Crystal; Space group; Theory; Net magnetic moment [μB/atom]
NaPbF3; Pnma; r²SCAN; 0.0